1. monoclinic Fe$_2$Li$_2$OSe$_3$ (space group No. 5): a study of an altermagnet's splitting in HSE06 (with r2SCAN's k-mesh correction) (remark: from a coarse k-mesh) mean altermagnetic spin-splitting energy calculated with the HSE06 hybrid functional 0.127 eV
2. orthorhombic F$_4$Os (space group No. 43): a test of r2SCAN+rVV10's magnetic order (no splitting calculated) mean altermagnetic spin-splitting energy calculated with the HSE06 hybrid functional 0.000 eV
3. orthorhombic CoF$_6$K$_2$Na (space group No. 71): a test of r2SCAN+U's magnetic order (no splitting calculated) mean altermagnetic spin-splitting energy calculated with the HSE06 hybrid functional 0.000 eV
4. monoclinic Br$_6$TiV (space group No. 5): a test of r2SCAN+U+rVV10's magnetic order (no splitting calculated) mean altermagnetic spin-splitting energy calculated with the HSE06 hybrid functional 0.000 eV
5. V2O(PO4) (space group I41/amd): a test of r2SCAN+U's magnetic order (no splitting calculated) mean altermagnetic spin-splitting energy calculated with the HSE06 hybrid functional 0.000 eV
6. orthorhombic CrCsF$_6$Mn (space group No. 74): a study of an altermagnet's splitting in HSE06 (with r2SCAN+U's k-mesh correction) (remark: from a coarse k-mesh) mean altermagnetic spin-splitting energy calculated with the HSE06 hybrid functional 0.028 eV
7. Ruddlesden–Popper Ca$_3$Mn$_2$O$_7$ (space group No. 36): a study of an altermagnet's splitting in HSE06 (with r2SCAN+U's k-mesh correction) (remark: from a coarse k-mesh) mean altermagnetic spin-splitting energy calculated with the HSE06 hybrid functional 0.017 eV
8. orthorhombic Ni$_2$O$_4$Pt (space group No. 65): a study of an altermagnet's splitting in HSE06 (with r2SCAN's k-mesh correction) (remark: from a coarse k-mesh) mean altermagnetic spin-splitting energy calculated with the HSE06 hybrid functional 0.094 eV
9. orthorhombic BeCs$_2$Mn$_2$Te$_4$ (space group No. 72): a test of r2SCAN+rVV10's magnetic order (no splitting calculated) mean altermagnetic spin-splitting energy calculated with the HSE06 hybrid functional 0.000 eV
10. Fe2ClF5 (space group I41md): a study of an altermagnet's splitting in HSE06 (with r2SCAN+U's k-mesh correction) mean altermagnetic spin-splitting energy calculated with the HSE06 hybrid functional 0.031 eV
11. orthorhombic CrH$_2$O$_4$Sc (space group No. 43): a study of an altermagnet's splitting in HSE06 (with r2SCAN's k-mesh correction) (remark: from a coarse k-mesh) mean altermagnetic spin-splitting energy calculated with the HSE06 hybrid functional 0.050 eV
12. orthorhombic Br$_4$MnSn (space group No. 18): a study of an altermagnet's splitting in HSE06 (with r2SCAN+U+rVV10's k-mesh correction) mean altermagnetic spin-splitting energy calculated with the HSE06 hybrid functional 0.037 eV
13. wolframite-type MnO$_4$Re: a test of r2SCAN's magnetic order (no splitting calculated) mean altermagnetic spin-splitting energy calculated with the HSE06 hybrid functional 0.000 eV
14. orthorhombic FeO$_4$VZn (space group No. 74): a test of r2SCAN+U's magnetic order (no splitting calculated) mean altermagnetic spin-splitting energy calculated with the HSE06 hybrid functional 0.000 eV
15. tetragonal spinel CdMn$_2$O$_4$: a study of an altermagnet's splitting in HSE06 (with r2SCAN's k-mesh correction) (remark: from a coarse k-mesh) mean altermagnetic spin-splitting energy calculated with the HSE06 hybrid functional 0.087 eV
16. orthorhombic CuLiMnSe$_2$ (space group No. 43): a study of an altermagnet's splitting in HSE06 (with r2SCAN's k-mesh correction) (remark: from a coarse k-mesh) mean altermagnetic spin-splitting energy calculated with the HSE06 hybrid functional 0.090 eV